Q: What does GGA-PBE give for InGa2N3 in Cm?
A: The directionally averaged hole effective mass (harmonic mean) is 0.236 m0.